Computed values

[DFT (PBE)] chalcopyrite CuInS₂ (I-42d, No. 122), (110) surface plane, film thickness 5.9 Å: specific surface energy = 0.39 J m⁻²